Calculated properties

| Formula | Symmetry | Theory | Result | experiment |
|---|---|---|---|---|
| Mg2Zn4S3Te3 | P3m1 | PET-OMAD-S (machine-learned potential) | elastic constant C44 15.44 GPa; Poisson's ratio (Hill average) 0.329; longitudinal speed of sound in a polycrystal 4.249 km/s; transverse speed of sound in a polycrystal 2.147 km/s; elastic Debye temperature 245.9 K | - |
| BeOsSi | I4mm, no. 107 | PET-OMat-S (machine-learned potential) | elastic constant C44 199.7 GPa; Poisson's ratio (Hill average) 0.212; longitudinal speed of sound in a polycrystal 6.552 km/s; transverse speed of sound in a polycrystal 3.960 km/s; elastic Debye temperature 577.6 K | - |
| Nb4TaMo3 | P4/mmm, no. 123 | PET-MAD-S 1.6 (machine-learned potential) | elastic constant C44 49.77 GPa; Poisson's ratio (Hill average) 0.316; longitudinal speed of sound in a polycrystal 4.694 km/s; transverse speed of sound in a polycrystal 2.434 km/s; elastic Debye temperature 314.3 K | - |
| BeTlAlSe4 | I-4, no. 82 | PET-OMAD-S (machine-learned potential) | elastic constant C44 33.35 GPa; Poisson's ratio (Hill average) 0.266; longitudinal speed of sound in a polycrystal 3.647 km/s; transverse speed of sound in a polycrystal 2.058 km/s; elastic Debye temperature 235.8 K | - |
| GaGeSb | R-3m, no. 166 | PET-OMAD-S (machine-learned potential) | elastic constant C44 21.41 GPa; Poisson's ratio (Hill average) 0.292; Vickers hardness (empirical estimate) 3.626 GPa; longitudinal speed of sound in a polycrystal 3.873 km/s; transverse speed of sound in a polycrystal 2.099 km/s; elastic Debye temperature 232.9 K | - |
| cadmium silicon phosphide | I-42d, no. 122 | PBEsol | elastic constant C44 54.43 GPa; highest zone-centre vibration of the computed cell 475.6 cm⁻¹; Poisson's ratio (Hill average) 0.290; longitudinal speed of sound in a polycrystal 5.837 km/s; transverse speed of sound in a polycrystal 3.175 km/s; elastic Debye temperature 382.4 K | Debye temperature 282 K (chalcopyrite) |
| IrPdCuAl | F-43m | HSE06 | elastic constant C44 115.6 GPa; Poisson's ratio (Hill average) 0.323; longitudinal speed of sound in a polycrystal 5.131 km/s; transverse speed of sound in a polycrystal 2.625 km/s; elastic Debye temperature 369.3 K | - |
| Ta3Mo3Ge2Si | P-62m, no. 189 | SevenNet-0 (machine-learned potential) | elastic constant C44 43.29 GPa; Poisson's ratio (Hill average) 0.409; longitudinal speed of sound in a polycrystal 4.409 km/s; transverse speed of sound in a polycrystal 1.732 km/s; elastic Debye temperature 231.5 K | - |
| Cd4Hg2STe5 | P3m1, no. 156 | PBEsol | elastic constant C44 11.95 GPa; Poisson's ratio (Hill average) 0.356; longitudinal speed of sound in a polycrystal 3.077 km/s; transverse speed of sound in a polycrystal 1.453 km/s; elastic Debye temperature 152.3 K | - |
| Cd5SSe2Te2 | R3m, no. 160 | PET-OMAD-S (machine-learned potential) | elastic constant C44 32.04 GPa; Poisson's ratio (Hill average) 0.329; longitudinal speed of sound in a polycrystal 3.639 km/s; transverse speed of sound in a polycrystal 1.838 km/s; elastic Debye temperature 213.9 K | - |
| ordered Ge1.5Sn0.5O3 | R-3, no. 148 | MACE-MPA-0 (machine-learned potential) | elastic constant C44 48.07 GPa; Poisson's ratio (Hill average) 0.248; longitudinal speed of sound in a polycrystal 5.348 km/s; transverse speed of sound in a polycrystal 3.097 km/s; elastic Debye temperature 439.0 K | - |
| ordered ZnS0.8Te0.2 | I-4, no. 82 | Stillinger-Weber (force field) | elastic constant C44 34.14 GPa; Poisson's ratio (Hill average) 0.329; longitudinal speed of sound in a polycrystal 5.121 km/s; transverse speed of sound in a polycrystal 2.584 km/s; elastic Debye temperature 309.6 K | - |
| ordered CSi1.5Ge2.5 | R3m, no. 160 | PET-OMAD-S (machine-learned potential) | elastic constant C44 52.93 GPa; Poisson's ratio (Hill average) 0.253; Vickers hardness (empirical estimate) 8.563 GPa; longitudinal speed of sound in a polycrystal 6.167 km/s; transverse speed of sound in a polycrystal 3.545 km/s; elastic Debye temperature 452.8 K | - |
| MgZr4Ag | P4/mmm, no. 123 | EAM (force field) | elastic constant C44 50.47 GPa; Poisson's ratio (Hill average) 0.356; longitudinal speed of sound in a polycrystal 4.649 km/s; transverse speed of sound in a polycrystal 2.199 km/s; elastic Debye temperature 263.1 K | - |
| In2GaPSb2 | P-4m2, no. 115 | PBEsol | elastic constant C44 33.60 GPa; Poisson's ratio (Hill average) 0.283; Vickers hardness (empirical estimate) 3.989 GPa; longitudinal speed of sound in a polycrystal 4.019 km/s; transverse speed of sound in a polycrystal 2.210 km/s; elastic Debye temperature 237.7 K | - |
| Y3Cu3SiGe2 | P-62m, no. 189 | PET-OMat-S (machine-learned potential) | elastic constant C44 77.09 GPa; Poisson's ratio (Hill average) 0.262; longitudinal speed of sound in a polycrystal 5.068 km/s; transverse speed of sound in a polycrystal 2.880 km/s; elastic Debye temperature 360.2 K | - |